Simulation summary

When CrPd2Ag6 [No. 12] is calculated with PBEsol+DMFT, the largest lasting moment of a d shell in the paramagnet is 4.495 μB and the largest instantaneous moment of a d shell is 4.555 μB.